DFT results

Within r2SCAN+rVV10, Na6MnTe4 (space group P63mc) is found to have an electrons per atom (filled shells, Mn 3d) of 5.4, a band centre from the valence band top (filled shells, Mn 3d) of -2.74 eV, an electrons per atom (filled shells, Te 5s) of 1.8, a band centre from the valence band top (filled shells, Te 5s) of -10.04 eV, an electrons per atom (filled shells, Te 5p) of 5.2 and a band centre from the valence band top (filled shells, Te 5p) of -1.52 eV.